Computed values

According to r²SCAN, CsRb3C4O4 (Amm2) (remark: doubtful) has a m_h* (harmonic average over directions) of 2.904 m_0.

At the r²SCAN level, CsLaTe2 (R3m) shows a m_h* (harmonic average over directions) of 0.650 m_0.

According to AM05, D022 niobium trialuminide has a density of states within about 0.4 eV of the Fermi energy of 0.172 states/eV per atom.

At the r²SCAN level, a neutral N vacancy (site 3 of 3) in In4N3P (P3m1) (32-atom cell) shows a density of states within about 0.4 eV of the Fermi energy of 0.137 states/eV per atom.

At the r²SCAN level, a neutral Al vacancy in TiNiAl2 (P4/mmm) (32-atom cell) shows a mean radial shift ⟨Δr⟩ of the defect's first neighbours (negative if inward) of -0.041 Å and a largest displacement of a host atom of 0.044 Å.

At the MS-B86bl level, ScPd5S (P4/mmm) shows a density of states within about 0.4 eV of the Fermi energy of 0.407 states/eV per atom.

At the r²SCAN level, RuFeP2 (Pmc2_1) shows a density of states within about 0.4 eV of the Fermi energy of 0.343 states/eV per atom, an electron spin polarization in an energy window around E_F of -23.02 % and a largest local magnetic moment (spin contribution) of 0.422 μB.

At the HSE06 level, Hg substituting for In in InAuZrTe3 (P-1) (1 in 6) shows a calculated gap between the highest occupied and lowest unoccupied levels of 0.000 eV.

At the HSE06 level, Cl substituting for S (next to 1 Re and 2 W) in a sheet of TaWReS6 (1 in 30) (remark: doubtful) shows an electron affinity χ of 4.25 eV.

At the r²SCAN level, the (001) facet of CaMgGe (Pnma) (16.6 Å thick) shows a VBM depth below vacuum of 2.56 eV.

At the GGA-PBEsol level, the (100) surface of LaMnRuP2 (I-4m2) (8.0 Å film) shows an electron work function of 3.81 eV.

At the LDA level, the (100) facet of BaCdAsF (P4/nmm) (6.6 Å thick) shows a VBM depth below vacuum of 3.78 eV.

At the r²SCAN+rVV10 level, a 2D sheet of Mn2GeBr6 (C2/m) (1 monolayer) shows a magnetic moment of 1.11 μ_B/atom.

At the vdW-DF-cx level, a 2D sheet of HfTiVSe6 (Cm) (N = 2 layers) shows a density of states within about 0.2 eV of the Fermi energy of 0.505 states/eV per atom, an electron spin polarization in an energy window around E_F of 81.03 % and a largest local magnetic moment (spin contribution) of 1.287 μB.

According to BEEF-vdW, the (10-10) facet of CeSn (P6_3/mmc) (7.5 Å thick) has a calculated E_g of 0.00 eV.

At the WC level, substitutional Pb on the Ag site (PbAg) in Ag2SiTe3 (Cm) (1-in-12 replacement) shows a calculated largest E_g near the Fermi energy of 0.241 eV and a calculated gap between the highest occupied and lowest unoccupied levels of 0.000 eV.

At the r²SCAN level, CaYSeS (R3m) shows a density of states within about 0.2 eV of the Fermi energy of 0.349 states/eV per atom and a mean Fermi velocity ⟨v_F⟩ of 6.287 10⁵ m/s.

According to r²SCAN, substitutional Ta on the Hf site (TaHf) in HfZrTi2N4 (R-3m) (1-in-4 replacement) has a lattice constant a of 3.116 Å, a lattice parameter c of 30.32 Å, an average distance from the impurity site to the 6 nearest atoms of 2.205 Å and a per-atom volume change ΔV/V_0 of -0.670 %.

According to r²SCAN, the (100) facet of Ba2InO3Cl (P4/nmm) (4.2 Å thick) has a calculated E_g (direct) of 2.402 eV.

At the r²SCAN level, substitutional Sc on the Ta site (ScTa) (3-fold site) in Ta3AlC2 MAX phase (1-in-24 replacement) shows a density of states within about 0.4 eV of the Fermi energy of 0.241 states/eV per atom.

At the r²SCAN+rVV10 level, the (10-10) facet of YCuPb (P6_3mc) (7.9 Å thick) (remark: doubtful: it includes the strain energy of another functional's geometry) shows a surface formation energy of 1.59 J m⁻².

At the r²SCAN level, the (010) facet of Li3AlGa2O6 (Cm) (13.8 Å thick) shows a surface formation energy of 0.88 J m⁻².

At the r²SCAN level, the (010) surface of Cr2O3 (Immm) (7.7 Å film) (remark: not the ground state) shows an average nearest-neighbor distance of 1.947 Å, a film thickness (nucleus to nucleus) of 6.211 Å and a min. internuclear distance of 1.911 Å.

At the r²SCAN level, a neutral missing Pd atom (VPd) (site 3 of 5) in BaCaPd10 (Pmmm) (supercell of 24 atoms) shows a density of states within about 0.4 eV of the Fermi energy of 0.842 states/eV per atom.

According to HSE06, the (11-20) facet of MgLu2TiO6 (R-3) (10.9 Å thick) has an electron affinity χ of 2.06 eV.

According to WC, a neutral missing Hf atom (VHf) in Hf4NbN5 (I4/m) (supercell of 30 atoms) has a density of states within about 0.4 eV of the Fermi energy of 0.271 states/eV per atom.

At the HSE06 level, the (110) surface of CuBiSF2 (Cmcm) (14.7 Å film) shows an average nearest-neighbor distance of 2.214 Å, a film thickness (nucleus to nucleus) of 13.85 Å and a min. internuclear distance of 2.162 Å.

At the GGA-PBEsol level, the (001) facet of wolframite-type gallium orthotantalate (P2/c) (9.9 Å thick) shows a surface formation energy of 1.47 J m⁻².

According to r²SCAN, substitutional Ge on the Al site (GeAl) (4-fold site) in CaAgAl6 (P4/mmm) (1-in-24 replacement) has a substitution energy of 0.49 eV.

At the GGA-PBEsol level, substitutional Ba on the Sr site (BaSr) in Sr2PtNiO6 (R-3) (1-in-6 replacement) shows a substitution energy of 0.41 eV.

According to r²SCAN+D3(BJ)-ATM, substitutional Ir on the W site (IrW) in WAlO4 (C2/m) (1-in-6 replacement) has a total spin magnetic moment of the cell of 1 μB and a largest local magnetic moment (spin contribution) of 0.471 μB.

At the rVV10 level, a 2D sheet of LaH2Cl (R-3m) (1 monolayer) shows a m_h* (harmonic average over directions) of 0.376 m_0.